First-principles data

gas-phase reaction CoCp2 + Si(NH2)4 → Co(NH2)Cp + Si(NH2)3(cyclo[CHCHCHCHCH]), second reactant: a molecular model of an amino group; surface modeled: silicon nitride by r2SCAN-D4//ωB97X-D3(BJ) (remark: not checked against measurements; DFT didn't confirm the whole path; the saddle lies below the separated products; another of the model's groups binds in the highest saddle, which may lie too low; part of the path wasn't followed, so the barrier may be higher) → transition-state enthalpy at 298 K (relative to the separated reactants, doublet path) 133.4 kJ/mol
gas-phase ligand exchange CoCp2 + Al(CH3)3 → Co(CH3)Cp + Al(CH3)2Cp by ωB97M-V//ωB97X-D3(BJ) (remark: not checked against measurements) → ΔH≠ at T = 298 K, quartet spin surface, step 1 of 2, relative to separated reactants 16.4 kJ/mol
gas-phase protolysis Ru(dmpd)2 + HI → Ru(dmpd)I + Hdmpd, Hdmpd: 2,4-dimethyl-1,3-pentadiene, dmpd: 2,4-dimethylpentadienyl by ωB97M-V//ωB97X-D3(BJ) (remark: this method missed its lab check on activation energies) → ΔH_TS (298 K, singlet, step 2 of 2, vs. separated reactants) 9.8 kJ/mol
the gas-phase oxidative addition W(CO)5 + HBr → WHBr(CO)5 by ωB97M-V//ωB97X-D3(BJ) (remark: this method missed its lab check on activation energies; part of the path wasn't followed, so the barrier may be higher) → ΔH_TS (298 K, singlet, step 2 of 2, vs. separated reactants) -58.0 kJ/mol
gas-phase ligand exchange Rh(C2H4)2(acac) + AlCl3 → Rh(C2H4)2Cl + Al(acac)Cl2, acac: acetylacetonate by PBE0-D3(BJ)//ωB97X-D3(BJ) (remark: not checked against measurements) → ΔH_TS (298 K, singlet, step 2 of 2, vs. separated reactants) -138.4 kJ/mol
gas-phase ligand exchange Rh(acac)(cod) + Al(CH3)2Cl → Rh(cod)Cl + Al(acac)(CH3)2, acac: acetylacetonate, cod: 1,5-cyclooctadiene by ωB97M-V//ωB97X-D3(BJ) (remark: not checked against measurements) → ΔH_TS (298 K, singlet, step 2 of 2, vs. separated reactants) -80.6 kJ/mol
vapor-phase conversion of ReF6 and AlH(CH3)2 into ReHF5 and Al(CH3)2F by exchange of ligands by ωB97M-V//ωB97X-D3(BJ) (remark: not checked against measurements; strong spin-orbit coupling is left out) → doublet-path TS enthalpy at 298 K, elementary step 2 of 2, from separated reactants -134.6 kJ/mol
vapor-phase conversion of NbI5 and BCl3 into NbClI4 and BCl2I by exchange of ligands by PW6B95-D3(BJ)//ωB97X-D3(BJ) (remark: not checked against measurements) → ΔH_TS (298 K, singlet, step 1 of 2, vs. separated reactants) -1.6 kJ/mol
protonolysis reaction Pt(CH3O)F5(g) + CH3OH(g) → Pt(CH3O)2F4(g) + HF(g) by ωB97M-V//ωB97X-D3(BJ) (remark: this method missed its lab check on activation energies; a species has a lower, rearranged form; one step's saddle wasn't found in DFT; strong spin-orbit coupling is left out) → TS enthalpy at 298 K vs. separated reactants (triplet path, step 2 of 2) -14.3 kJ/mol
vapor-phase conversion of InCl3 and BBr3 into InBrCl2 and BBr2Cl by exchange of ligands by PW6B95-D3(BJ)//ωB97X-D3(BJ) (remark: not checked against measurements) → ΔH_TS (298 K, singlet, step 1 of 2, vs. separated reactants) -20.4 kJ/mol